Simulation summary

Compound  Case  Theory  Remark  C_Q(¹⁷O) [MHz]
amorphous InGaZnO4 of low density (5.24 g/cm³)  O atom (bonded to 2 In, 1 Ga and 1 Zn; 3.04 Å from the defect) at interstitial H (charge -1; as a hydroxyl; nearest metals Ga at 2.5 Å, In at 2.6 Å, In at 2.9 Å, Ga at 2.9 Å and In at 3.0 Å)  LAK on r2SCAN geometries  such values missed their lab check; a learned potential made the glass; metals trap two of the electrons, and in HSE06 such forms are almost never as stable as charge +1; includes a lasting rearrangement of the glass  -2.68